a shorted thin-film capacitor of wurtzite-structured Al0.67Sc0.33N(0001) with Ti-terminated TiN(111) as top and bottom electrodes (8 cation planes thick, ordered alloy with zigzag chains of the rarer cation, rock-salt TiN strained to fit the film, single domain, with 1/3 F added for each outermost cation at its top interface, polarized away from the top interface) was studied in r2SCAN+rVV10 (remark: not checked against measurements; the electrode is strained by up to 5.6%; an interface reacted; a band edge is near the Fermi level in r2SCAN+rVV10, so carriers may spill into the film), where its polarization along the film normal for the mid-film geometry at zero electric field, with respect to the layered hexagonal structure equals 112.3 μC/cm² and its dielectric displacement at the film centre equals 116.6 μC/cm². Within r2SCAN+rVV10, a short-circuited V(111)/wurtzite AlN(0001)/V(111) capacitor (8 cation layers thick, bcc V strained to match the film, abrupt interfaces, single domain) (remark: not checked against measurements; an electrode reconstructed) is found to have a polarization along the film normal for the mid-film geometry at zero electric field, with respect to the layered hexagonal structure of 134.7 μC/cm², a dielectric displacement at the film centre of 134.1 μC/cm² and a perpendicular strain ε⊥ at the centre of the film, measured from bulk with the same in-plane lattice of 0.1 %.